Computed values

harmonic transition-state theory on rev-vdW-DF2 predicts that MoO2F2* dissociation to MoOF2* + O* on CH3/Mo(110) with 7.1 CH3 species/nm² (supercell area of 1.12 nm²) (remark: this method missed its lab check on clean surfaces' barriers; may be too fast, as any rise to the separated fragments isn't counted) has a decadic logarithm of the forward rate coefficient in s⁻¹ at 200 °C of 4.4, a decadic logarithm of the forward rate coefficient in s⁻¹ at 300 °C of 5.9, a decadic logarithm of the forward rate coefficient in s⁻¹ at 400 °C of 7.0 and a log10 of the reactive sticking probability at 300 °C, assuming no blocking by the layer of 0.0.
ωB97X-D3(BJ) gives gas-phase GeH4 activation by PtCl2(CO)2 through oxidative addition to yield PtH(GeH3)Cl2(CO)2 a net charge on the Pt atom in reactant 1 by Hirshfeld partitioning of 0.33 e, an internuclear distance of the reacting Ge–H bond in the second reactant of 1.53 Å, a Mayer bond order (MBO) of the reactive Ge–H bond in the second reactant of 0.96 and a Hirshfeld charge on Ge in the second reactant of 0.24 e.
RPBE//rev-vdW-DF2 gives NiCl2* scission to NiCl* + Cl* over Ni-terminated δ-phase Ni2Si (100) (lattice axes b < a < c) carrying 3.8 preadsorbed N(CH3)2 per nm² (supercell area of 1.05 nm²) (remark: the layer rearranges into a higher form than its reference, and a lower one may exist; the surface itself rearranges) a reverse reaction barrier with respect to separately adsorbed products of 0.64 eV.
r2SCAN meta-GGA gives an added fluorine atom in amorphous W4N (mean of the model structures) (remark: not checked against measurements; an unconverged hop may be higher; a cell of the glass isn't fully settled; the settled glass's own saddles weren't calculated, which makes the barrier unsure; a learned potential made the glass) a zero-point vibrational correction to EP from F2 gas of 0.02 eV.